1. low-density non-crystalline InGaZnO4 (mass density 5.24 g/cm³), O atom (bonded to 2 In and 2 Zn; 3.64 Å from the defect) at interstitial H (charge +1; as a hydroxyl; nearest metals Zn at 2.5 Å, Zn at 2.5 Å, In at 2.8 Å, In at 2.8 Å and Ga at 2.9 Å): r2SCAN (remark: such values missed their lab check; a learned potential made the glass; includes a lasting rearrangement of the glass) C_Q (e²qQ/h) of ¹⁷O -1.92 MHz, EFG tensor asymmetry 0.69
2. amorphous In-Ga-Zn-O (In:Ga:Zn = 1:1:4), O atom (bonded to 4 Zn; 2.98 Å from the defect) at interstitial H (charge +1; as a hydroxyl; nearest metals Zn at 2.4 Å, Zn at 2.4 Å, Zn at 2.5 Å, Zn at 2.7 Å and Zn at 2.8 Å): HSE06 on r2SCAN geometries (remark: such values missed their lab check; a learned potential made the glass) C_Q (e²qQ/h) of ¹⁷O 1.71 MHz
3. amorphous In-Ga-O with In:Ga = 1:1, O atom (bonded to 1 In and 2 Ga; 2.68 Å from the defect) at interstitial H (charge -1; as a hydroxyl; nearest metals Ga at 2.4 Å, In at 2.6 Å, Ga at 2.9 Å, Ga at 3.0 Å and Ga at 3.1 Å): LAK on r2SCAN geometries (remark: such values missed their lab check; a learned potential made the glass; metals trap two of the electrons, and in HSE06 such forms are almost never as stable as charge +1; includes a lasting rearrangement of the glass) C_Q (e²qQ/h) of ¹⁷O 5.30 MHz
4. amorphous Ga-Zn-O with Ga:Zn = 1:2, O atom (bonded to 1 Ga and 3 Zn; 3.47 Å from the defect) at interstitial H (charge -1; as a hydroxyl; nearest metals Ga at 2.3 Å, Ga at 2.5 Å, Ga at 2.6 Å, Zn at 3.1 Å and Zn at 3.1 Å): LAK on r2SCAN geometries (remark: such values missed their lab check; a learned potential made the glass; metals trap two of the electrons, and in HSE06 such forms are almost never as stable as charge +1) C_Q (e²qQ/h) of ¹⁷O 1.33 MHz